Calculated properties

trigonal Cs2LiCuF6 (P-3m1) | hybrid DFT (HSE06) | calculated least direct gap: 4.44 eV
monoclinic RbHg3Cl7 (C2/m) | r²SCAN+rVV10 | hole mass (along b): 0.97 m_e | hole mass (at 13° from [10−1]): 2.3 m_e | hole mass (at 4° from [101]): 4.5 m_e